First-principles data

Crystal  Case  Functional  Remark  Result
non-crystalline In-Zn oxide of metal composition In:Zn = 1:2  O atom (bonded to 1 In and 3 Zn; 3.16 Å from the defect) at interstitial H (charge +1; as a hydroxyl; nearest metals Zn at 2.3 Å, In at 2.5 Å, In at 2.6 Å, In at 2.8 Å and In at 2.9 Å)  r2SCAN  such values missed their lab check; a learned potential made the glass  quadrupole coupling C_Q of ¹⁷O 2.67 MHz; field-gradient asymmetry η 0.20
α-cristobalite SiO2(101) with 4.9 single silanols per nm², after adding 2.5 HF per nm²  one impact of a neutral 25 eV Ar atom, incident along the normal, aimed at a point 0.1 Å from the highest Si atom, on a line that passes 0.65 Å from F 0.4 Å above the top and 0.10 Å from Si 1.1 Å below the top, slab at 0 K, depths below the host's highest atom, negative above it  r2SCAN molecular dynamics  the total energy wasn't well conserved; one trajectory, not a mean  kinetic energy of the slab (at 64.2 fs) 9.17 eV; kinetic energy of the slab (at 104.7 fs) 8.10 eV; kinetic energy of the slab (at 148.2 fs) 6.56 eV; kinetic energy of the slab (at 193.2 fs) 6.32 eV; kinetic energy of the slab (at 238.2 fs) 4.71 eV; kinetic energy of the slab (at 278.7 fs) 4.52 eV
Si(100)-(2×1) with the dangling bond of every dimer atom saturated by one H  Sb atom (in C4H12N2Sb; bonded to 2 N, and to Si of the surface) of the adsorbed product of the step Si-H* + Sb(NMe2)3 → Si-Sb(NMe2)2* + HNMe2, θ = 0.85 nm⁻²  r2SCAN on r2SCAN+rVV10 geometries  the product may have lower forms; less sure, as electrons probably drifted into a level that the hole pulls down  Bader charge of Sb (with the core hole, counting its charge) 1.07 e; adsorbate's gain of Bader electrons with the core hole (which overstates the charge transfer) 0.61
β-Si3N4(0001) with 6.0 NH2 and 6.0 NH per nm²  band of the wag of NH2 bonded to Hf (mixed with the torsion of NH2 bonded to Hf; 3 modes per cell) at the reacting site after the step N-HfCl(NH2)2* + NH3 → N-Hf(NH2)3* + HCl (earlier: HfCl4 binds at N-H and loses Cl as HCl, then NH3 replaces the grafted group's Cl with NH2, releasing HCl (twice)), 1.5 nm² cell  PBEsol  such values missed their lab check in r2SCAN+rVV10; the product may have lower forms; less sure, as it couples to atoms that were held  harmonic wavenumber (intensity-weighted mean) 452 cm-1
beta-gallium oxide  Zn interstitial, charge state +2, free-carrier scattering neglected, defect concentration 1 × 10²⁰ cm⁻³, directionally averaged  HSE06 (partly with r2SCAN force constants) + T-matrix and Boltzmann transport  the same calculation in r2SCAN missed its lab check on dopants that give free carriers; the defect's scattering is probably a little low  lattice thermal conductivity at 300 K (free paths limited by boundaries to 20 nm) 4.43 W/(m K); lattice thermal conductivity at 300 K (free paths limited by boundaries to 100 nm) 6.47 W/(m K); lattice thermal conductivity at 300 K (free paths limited by boundaries to 1000 nm) 9.51 W/(m K)
single Mg atom adsorbed on monolayer MoSe2  -  HSE06//r2SCAN+rVV10  the same calculation in r2SCAN+rVV10 missed its lab check on barriers  hopping diffusion barrier in the easiest direction 0.039 eV
wurtzite gallium nitride  complex formed by a Mn-on-Ga substitution and a S-on-N substitution, charge +1, spin 2, about Cs symmetry, nucleus: Mn with 3 N at 1.90 to 1.97 Å and 1 S at 2.34 Å, part of the defect and with the most spin  PBEsol on HSE06 geometries  transition-metal guests' couplings missed their lab check; the orbital term is left out, and may be large  isotropic ⁵⁵Mn hyperfine coupling a -32.3 MHz; axial ⁵⁵Mn hyperfine coupling b (A∥ = a + 2b) 19.1 MHz
P-4m2 Si3Ge with 7.5×10²⁰ Cd atoms/cm³ occupying 6.25% of the Ge positions  atomically ordered alloy, neutral dopants on a regular lattice, r2SCAN cell of the dopant-free crystal, SOC off  TASK on r2SCAN geometries  not checked against measurements; its carriers are neither clearly free nor bound  shift of the conduction band edge on doping (aligned at the host's cores) 0.100 eV; spectral weight kept by the conduction band edge 95 %; share of the conduction band edge on Cd 2.6 %
third intermediate in the aqueous cleavage of the Si-N bond of Si(OSiH3)(NH2)2-NHSiH3 (a cluster model of silicon oxynitride) by H2F3⁻  3 further explicit waters, etchant at 1 mol/L, associative path; at this point: adduct  ωB97M-V/SMD//B3LYP-D4  -  Si-N Wiberg bond order (bond to the leaving group) 0.65; intrinsic atomic orbital charge on the central Si 1.82 e; intrinsic atomic orbital charge on the leaving N -1.18 e
m-ZrO2(001) with a bridging OH density of 7.5 nm⁻²  etch step *Zr + *OH + HF(g) + H2O(g) → *Zr-F + H2O(g) + H2O(g) (HF turning OH into H2O, with H2O as the proton's relay), cell area 1.07 nm²  rev-vdW-DF2//r2SCAN+rVV10  not checked against measurements  co-adsorption energy of both molecules before reaction (negative if bound) -1.49 eV; reaction energy (from the separated reactants to the separated products) 0.05 eV; reaction energy (from the separated reactants to the separated products, at the best site found) -0.46 eV; reaction energy (from the separated reactants to the adsorbed products, before desorption) -1.21 eV
gas-phase oxidative addition Ru(PhEt) + CH4 → RuH(PhEt)(CH3)  PhEt: ethylbenzene  ωB97X-D3(BJ)  -  Hirshfeld charge on the Ru in the product 0.32 e
outdiffusion of atomic fluorine at the cobalt/silicon-terminated CoSi2(110) surface  weakest-bound F_ads of 8 per cell (9.9 atoms nm⁻²), starting 2.15–4.3 Å below the surface and ending in the first 2.15 Å below it, both at minimum-energy sites, coadsorbates staying on the surface  rev-vdW-DF2 + harmonic transition-state theory  not checked against measurements; the shallow and deep sites lie at nearly one depth; the layer reconstructs the surface, and other reconstructions may be lower; a host atom moved far off its site  log10 of the rate constant in s⁻¹ (200 °C) 5.0; log10 of the rate constant in s⁻¹ (300 °C) 6.3; log10 of the rate constant in s⁻¹ (400 °C) 7.3